DFT results

At the HSE06 level, monoclinic TaCa2SbO7 [C2/m, No. 12] shows a computed bandgap energy of 3.0 eV. According to r²SCANh, rhombohedral Ta8CuLi3O22 [R3, No. 146] has a computed bandgap energy of 2.5 eV. According to HSE06, rhombohedral RhKGeSeS3 [R-3, No. 148] has a computed bandgap energy of 2.1 eV. According to DD-r²SCANH with spin-orbit coupling, tetragonal Zr2HfN4 [I-42d, No. 122] has a computed bandgap energy of 1.6 eV. According to HSE06, B1 PbS has a computed bandgap energy of 0.8 eV. Experimentally, PbS (Fm-3m) has a band gap of 0.41 eV (direct). According to HSE06, orthorhombic W3TeSe5 [Cmc21, No. 36] has a computed bandgap energy of 1.4 eV. According to r²SCAN0, triclinic Hf15AcLaSr15O48 [P1, No. 1] has a computed bandgap energy of 6.8 eV. According to HSE06, monoclinic Be2Te3O8 [C2/c, No. 15] has a computed bandgap energy of 4.6 eV.